Simulation summary

1. amorphous SiO2 with 4.1 OH/nm², MoCl5 adsorbed on a full inhibitor layer of 1,2,4-triazole (bound by triazole + OH* → C2H2N3* + H2O; 3.4 per nm²), 1.45 nm² slab cell, gas phase at 10 Pa: transition-state theory on rev-vdW-DF2//r2SCAN+rVV10 (remark: not checked against measurements; one patch of a glass that a learned potential made; the slab has a lower form; with estimated vibrations) log10 of the equilibrium fractional coverage by the intact molecule, ignoring reactions (400 °C) -5.0